Simulation summary

Q: What does HSE06 hybrid DFT give for the (010) surface of Ge2SeTe in Cm (4.0 Å film)?
A: The theoretical minimum direct band gap is 1.715 eV.